DFT results

rock-salt ZrN (Fm-3m), Sc substituting for Zr, 1 in 16 by GGA-PBE -> density of states within about 0.4 eV of the Fermi energy 0.324 states/eV per atom